iPrOH adsorbed on bare wurtzite ZnO(10-10), coverage 0.75 per nm², intact | r²SCAN+rVV10 | adsorption energy (negative if bound) -1.64 eV
amorphous In-Zn oxide (In:Zn = 1:2), O atom (bonded to 4 Zn; 3.45 Å from the defect) at interstitial H (charge -1; as H on metal; nearest metals Zn at 1.7 Å, Zn at 1.8 Å, In at 2.9 Å, Zn at 3.0 Å and Zn at 3.2 Å) | r2SCAN (remark: such values missed their lab check; a learned potential made the glass; usually not the lowest form at this charge) | quadrupole coupling C_Q of ¹⁷O 1.61 MHz | field-gradient asymmetry η 0.49
elementary step HCOOH* → COOH* + H* on CH2CHCHCH2-covered Mo(110) with 1.8 preadsorbed CH2CHCHCH2 per nm², 1.12 nm² cell | RPBE//rev-vdW-DF2 (remark: the layer has a lower arrangement that the search missed; the barrier may be too high, as the path starts above the reactants' lowest state) | activation barrier from the adsorbed reactant 0.19 eV | reverse activation barrier from the separately adsorbed products 0.86 eV | energy of the transition state less that on the clean surface, both relative to the gas 0.04 eV
inward transport of nitrogen atoms at the (110)-oriented tungsten surface, the most weakly bound atom of an adsorbed layer of 10.5 N atoms/nm² (6 per cell), with the others left on the surface, from its most stable site on the surface to that up to 2.15 Å deep | BEEF-vdW on rescaled rev-vdW-DF2 geometries (remark: not checked against measurements; the saddle leads to a state with another adatom moved) | overall barrier (without zero-point energy) 1.93 eV
reaction Si3H8* → SiH3SiH2SiH2* + H* on Si-terminated MnP-type RhSi(011) (axes b < a < c) precovered with 4.4 CH2CHCH2 per nm², 1.58 nm² cell | harmonic transition-state theory on rev-vdW-DF2 (remark: this method missed its lab check on clean surfaces' barriers; the layer rearranges into a higher form than its reference, and a lower one may exist) | log10 of the forward rate constant in s⁻¹ (200 °C) -4.1 | log10 of the forward rate constant in s⁻¹ (300 °C) -1.4 | log10 of the forward rate constant in s⁻¹ (400 °C) 0.6 | log10 of the reaction probability per collision from the gas (300 °C, if the layer doesn't block it) -14.4
InAlP2 (P-4m2) with Si on 3.12% of the P sites (6.8×10²⁰ cm⁻³), ordered alloy, periodic array of neutral dopants, at the undoped r2SCAN lattice, no spin-orbit coupling | LAK on r²SCAN geometries (remark: not checked against measurements) | calculated band gap of the undoped host 2.322 eV | calculated gap between the doped cell's filled and empty bands (at the sampled k-points) 0.276 eV
SiC (F-43m), Ta on Si's site at the Si core of the 30° Shockley partial, Burgers vector 1/6⟨112⟩, line along ⟨110⟩, glide plane (111), core structure: glide set, with its core atoms paired along the line, one defect per 12.3 Å of line | r2SCAN | distance from Ta to its nearest atom (at the core, charge +1) 1.99 Å | Löwdin charge of Ta (at the core, charge +1) 1.25 e | distance of its best site from the core's centre (charge +1) 2.4 Å | excess Voronoi volume of its best site in the clean core (charge +1) 4.2 %
amorphous indium gallium zinc oxide with an atomic ratio of In:Ga:Zn = 2:1:2, O atom (bonded to 1 In, 1 Ga and 1 Zn; 2.99 Å from the defect) at interstitial H (charge +1; as a hydroxyl; nearest metals Zn at 2.5 Å, Zn at 2.5 Å, Ga at 2.5 Å, In at 2.7 Å and In at 3.2 Å) | r2SCAN (remark: such values missed their lab check; a learned potential made the glass) | quadrupole coupling C_Q of ¹⁷O 4.03 MHz | field-gradient asymmetry η 0.75
amorphous indium gallium oxide with an atomic In:Ga ratio of 2:1, O atom (bonded to 2 In and 1 Ga; 3.19 Å from the defect) at an O vacancy with one H 2.6 Å away (charge -1; as H on metal; the missing O was bonded to 2 In and 1 Ga; the metals nearest to the vacant site are In at 1.4 Å, In at 1.9 Å, Ga at 2.2 Å, In at 3.4 Å and In at 3.4 Å) | HSE06 on r²SCAN geometries (remark: such values missed their lab check; a learned potential made the glass; metals trap two of the electrons, and in HSE06 such forms are almost never as stable as charge +1) | quadrupole coupling C_Q of ¹⁷O 4.11 MHz
initially bare monoclinic WO3(001), after adsorbing 2.8 HBr per nm², 1.08 nm² cell | HSE06//r²SCAN+rVV10 | shift of the vacuum level from the unmodified surface (against the potential deep in the slab) 0.11 eV
amorphous gallium zinc oxide with an atomic Ga:Zn ratio of 1:1, Ga atom (with a share of the trapped electrons; neighbours O at 1.86, 1.91 and 1.93 Å; nearest metal Zn at 2.43 Å; 1.45 Å from the defect) at an O vacancy (charge 0; the missing O was bonded to 1 Ga and 2 Zn; nearest metals Ga at 1.4 Å, Zn at 1.5 Å, Zn at 1.8 Å, Ga at 3.3 Å and Ga at 3.4 Å) | HSE06 on r²SCAN geometries (remark: such values missed their lab check; a learned potential made the glass) | quadrupole coupling C_Q of ⁷¹Ga -23.5 MHz | field-gradient asymmetry η 0.33
α-quartz SiO2 (P3221), As on Si's site next to Ga on Si's site, charge +1, spin 1/2, about C1 symmetry, nucleus: O with 2 Si at 1.59 to 1.64 Å, 2.54 Å from the atom with the most spin | HSE06 (remark: HSE06, which gave the structure, may spread the hole too far) | isotropic ¹⁷O hyperfine coupling a -2.72 MHz | axial ¹⁷O hyperfine coupling b (A∥ = a + 2b) -10.7 MHz | quadrupole coupling eQVzz/h of ¹⁷O -5.08 MHz | field-gradient asymmetry η 0.37 | net spin on the atom (in its Voronoi cell) 0.057 electrons | net s spin on the atom (in its PAW sphere) 0.001 electrons